First-principles data

TlLuTeSe [P21/m], start: r²SCAN
functional: GW (G0W0@r²SCAN)
computed bandgap energy: 2.07 eV

Ca3Tl [Fm-3m]
functional: r2SCAN
atomic volume: 32.6 A^3/atom